Calculated properties

## non-crystalline In-Ga oxide of metal composition In:Ga = 1:5, Ga atom (bonded to 4 O; 3.47 Å from the defect) at interstitial H (charge +1; as a hydroxyl; nearest metals Ga at 2.5 Å, Ga at 2.6 Å, In at 2.8 Å, Ga at 2.8 Å and In at 2.9 Å)
HSE06 on r2SCAN geometries results
remark: such values missed their lab check; a learned potential made the glass
quadrupole coupling C_Q of ⁷¹Ga: -11.1 MHz

## amorphous 1:4:1 indium-gallium-zinc oxide, Ga atom (bonded to 5 O; 3.96 Å from the defect) at an O vacancy (charge +2; the missing O was bonded to 3 Ga; nearest metals Ga at 1.6 Å, Ga at 2.3 Å, Ga at 3.0 Å, Ga at 3.2 Å and Ga at 3.3 Å)
HSE06 on r2SCAN geometries results
remark: such values missed their lab check; a learned potential made the glass; includes a lasting rearrangement of the glass
quadrupole coupling C_Q of ⁷¹Ga: -22.5 MHz

## non-crystalline Ga-Zn oxide of metal composition Ga:Zn = 5:1, Ga atom (with a share of the trapped electrons; neighbours O at 1.85, 1.98 and 1.98 Å; nearest metal Ga at 2.53 Å; 1.54 Å from the defect) at an O vacancy with one H 2.0 Å away (charge -1; as H on metal; the missing O was bonded to 3 Ga; the metals nearest to the vacant site are Ga at 1.2 Å, Ga at 1.5 Å, Ga at 2.9 Å, Ga at 3.3 Å and Ga at 3.5 Å)
HSE06 on r2SCAN geometries results
remark: such values missed their lab check; a learned potential made the glass; metals trap two of the electrons; includes a lasting rearrangement of the glass
quadrupole coupling C_Q of ⁷¹Ga: 28.1 MHz
field-gradient asymmetry η: 0.67

## non-crystalline Ga-Zn oxide of metal composition Ga:Zn = 1:1, Ga atom (bonded to 4 O at 1.83 to 1.96 Å), non-defective cell, melt-quench realization 5
LAK on r2SCAN geometries results
remark: such values missed their lab check; a learned potential made the glass
quadrupole coupling C_Q of ⁷¹Ga: -21.2 MHz

## amorphous 2:3:1 indium-gallium-zinc oxide, Ga atom (bonded to 4 O; 3.69 Å from the defect) at an O vacancy holding one H (charge -1; as H on metal; the missing O was bonded to 1 In, 2 Ga and 1 Zn; nearest metals Zn at 1.6 Å, Ga at 2.0 Å, Ga at 2.1 Å, In at 2.5 Å and Ga at 2.9 Å)
r2SCAN meta-GGA results
remark: such values missed their lab check; a learned potential made the glass; it may ionize in a larger cell; metals trap two of the electrons, and in HSE06 such forms are almost never as stable as charge +1
quadrupole coupling C_Q of ⁷¹Ga: -17.1 MHz
field-gradient asymmetry η: 0.84

## non-crystalline In-Ga oxide of metal composition In:Ga = 1:2, Ga atom (bonded to 4 O; 2.09 Å from the defect) at an O vacancy (charge +2; the missing O was bonded to 3 Ga; nearest metals Ga at 2.1 Å, Ga at 2.4 Å, Ga at 2.5 Å, In at 3.2 Å and Ga at 3.3 Å)
LAK on r2SCAN geometries results
remark: such values missed their lab check; a learned potential made the glass
quadrupole coupling C_Q of ⁷¹Ga: 33.6 MHz

## amorphous 3:2:1 indium-gallium-zinc oxide, Ga atom (bonded to 5 O at 1.86 to 2.04 Å), non-defective cell, melt-quench realization 7
r2SCAN with semicore states results
remark: such values missed their lab check; a learned potential made the glass
quadrupole coupling C_Q of ⁷¹Ga: 12.7 MHz

## amorphous 2:1:2 indium-gallium-zinc oxide, Ga atom (bonded to 4 O; 2.91 Å from the defect) at interstitial H (charge +1; as a hydroxyl; nearest metals Ga at 2.4 Å, Zn at 2.4 Å, Ga at 2.9 Å, Zn at 3.0 Å and In at 3.3 Å)
LAK on r2SCAN geometries results
remark: such values missed their lab check; a learned potential made the glass
quadrupole coupling C_Q of ⁷¹Ga: 14.3 MHz

## amorphous 3:1:1 indium-gallium-zinc oxide, Ga atom (bonded to 4 O; 3.60 Å from the defect) at an O vacancy holding one H (charge +1; as H on metal; the missing O was bonded to 2 In and 2 Zn; nearest metals Zn at 1.7 Å, Zn at 1.8 Å, In at 2.5 Å, In at 2.7 Å and Zn at 3.6 Å)
HSE06 on r2SCAN geometries results
remark: such values missed their lab check; a learned potential made the glass
quadrupole coupling C_Q of ⁷¹Ga: 11.5 MHz

## non-crystalline In-Ga oxide of metal composition In:Ga = 1:1, Ga atom (bonded to 5 O; to 6 O without the defect; 3.99 Å from the defect) at an O vacancy holding one H (charge -1; as H on metal; the missing O was bonded to 4 In; nearest metals In at 2.0 Å, In at 2.1 Å, In at 2.3 Å, In at 2.4 Å and In at 3.8 Å)
r2SCAN meta-GGA results
remark: such values missed their lab check; a learned potential made the glass; it may ionize in a larger cell; metals trap two of the electrons, and in HSE06 such forms are almost never as stable as charge +1
quadrupole coupling C_Q of ⁷¹Ga: 29.1 MHz
field-gradient asymmetry η: 0.52

## non-crystalline Ga-Zn oxide of metal composition Ga:Zn = 2:1, Ga atom (bonded to 4 O; 3.34 Å from the defect) at interstitial H (charge +1; as a hydroxyl; nearest metals Ga at 2.4 Å, Ga at 2.4 Å, Ga at 2.6 Å, Ga at 2.9 Å and Ga at 2.9 Å)
LAK on r2SCAN geometries results
remark: such values missed their lab check; a learned potential made the glass; includes a lasting rearrangement of the glass
quadrupole coupling C_Q of ⁷¹Ga: -17.5 MHz

## amorphous InGaZnO$_{4}$ quenched at 3 K/ps, Ga atom (bonded to 4 O; 3.36 Å from the defect) at an O vacancy holding one H (charge -1; as H on metal; the missing O was bonded to 1 In, 1 Ga and 1 Zn; nearest metals Zn at 1.7 Å, In at 2.0 Å, Ga at 2.6 Å, Ga at 3.4 Å and Ga at 3.6 Å)
r2SCAN meta-GGA results
remark: such values missed their lab check; a learned potential made the glass; metals trap two of the electrons, and in HSE06 such forms are almost never as stable as charge +1
quadrupole coupling C_Q of ⁷¹Ga: 18.6 MHz
field-gradient asymmetry η: 0.30

## Ga$_{2}$O$_{3}$ in the amorphous state, Ga atom (neighbours O at 1.81, 1.87 and 1.90 Å; H at 1.59 Å; nearest metal Ga at 3.12 Å; 1.59 Å from the defect) at an O vacancy holding one H (charge +1; as H on metal; the missing O was bonded to 3 Ga; nearest metals Ga at 2.0 Å, Ga at 2.0 Å, Ga at 2.2 Å, Ga at 3.1 Å and Ga at 3.3 Å)
r2SCAN meta-GGA results
remark: such values missed their lab check; a learned potential made the glass
quadrupole coupling C_Q of ⁷¹Ga: -16.6 MHz
field-gradient asymmetry η: 0.85

## amorphous 2:1:3 indium-gallium-zinc oxide, Ga atom (bonded to 4 O; 3.11 Å from the defect) at interstitial H (charge -1; as a hydroxyl; nearest metals Zn at 2.6 Å, Zn at 2.6 Å, In at 2.6 Å, In at 2.8 Å and In at 2.8 Å)
r2SCAN meta-GGA results
remark: such values missed their lab check; a learned potential made the glass; it may ionize in a larger cell; metals trap two of the electrons, and in HSE06 such forms are almost never as stable as charge +1; includes a lasting rearrangement of the glass; the sign means little, as η is near 1
quadrupole coupling C_Q of ⁷¹Ga: 13.3 MHz
field-gradient asymmetry η: 0.93

## amorphous 1:2:1 indium-gallium-zinc oxide, Ga atom (bonded to 4 O; 3.98 Å from the defect) at an O vacancy holding two H (charge +2; as one H on metal and a hydroxyl; the missing O was bonded to 1 In, 1 Ga and 1 Zn; nearest metals Zn at 1.9 Å, Ga at 2.1 Å, In at 2.9 Å, Ga at 3.3 Å and Ga at 3.3 Å)
HSE06 on r2SCAN geometries results
remark: such values missed their lab check; a learned potential made the glass
quadrupole coupling C_Q of ⁷¹Ga: -12.0 MHz

## non-crystalline In-Ga oxide of metal composition In:Ga = 2:1, Ga atom (bonded to 5 O; 2.84 Å from the defect) at interstitial H (charge +1; as a hydroxyl; nearest metals Ga at 2.2 Å, Ga at 2.5 Å, In at 2.7 Å, In at 2.8 Å and Ga at 2.8 Å)
r2SCAN meta-GGA results
remark: such values missed their lab check; a learned potential made the glass
quadrupole coupling C_Q of ⁷¹Ga: -24.3 MHz
field-gradient asymmetry η: 0.35

## amorphous 1:3:2 indium-gallium-zinc oxide, Ga atom (bonded to 4 O; 3.61 Å from the defect) at an O vacancy (charge 0; the missing O was bonded to 1 In, 1 Ga and 2 Zn; nearest metals In at 1.5 Å, Zn at 1.8 Å, Ga at 2.0 Å, Zn at 2.5 Å and Ga at 3.6 Å)
r2SCAN meta-GGA results
remark: such values missed their lab check; a learned potential made the glass
quadrupole coupling C_Q of ⁷¹Ga: -15.1 MHz
field-gradient asymmetry η: 0.61

## amorphous 4:1:1 indium-gallium-zinc oxide, Ga atom (bonded to 4 O; 3.49 Å from the defect) at interstitial H (charge -1; as a hydroxyl; nearest metals Zn at 2.3 Å, In at 2.6 Å, In at 2.6 Å, Zn at 2.9 Å and In at 3.0 Å)
HSE06 on r2SCAN geometries results
remark: such values missed their lab check; a learned potential made the glass; it may ionize in a larger cell; metals trap two of the electrons, and in HSE06 such forms are almost never as stable as charge +1
quadrupole coupling C_Q of ⁷¹Ga: -6.1 MHz

## non-crystalline Ga-Zn oxide of metal composition Ga:Zn = 1:2, Ga atom (bonded to 5 O; 3.73 Å from the defect) at interstitial H (charge -1; as H on metal; nearest metals Zn at 1.6 Å, Ga at 2.9 Å, Zn at 3.0 Å, Zn at 3.2 Å and Ga at 3.4 Å)
LAK on r2SCAN geometries results
remark: such values missed their lab check; a learned potential made the glass; usually not the lowest form at this charge
quadrupole coupling C_Q of ⁷¹Ga: 20.7 MHz

## amorphous 1:1:4 indium-gallium-zinc oxide, Ga atom (bonded to 5 O and 1 H; to 5 O without the defect; 1.85 Å from the defect) at interstitial H (charge -1; as H on metal; nearest metals Zn at 1.8 Å, Ga at 1.8 Å, Zn at 2.2 Å, Zn at 2.5 Å and Zn at 2.7 Å)
LAK on r2SCAN geometries results
remark: such values missed their lab check; a learned potential made the glass; usually not the lowest form at this charge
quadrupole coupling C_Q of ⁷¹Ga: -20.3 MHz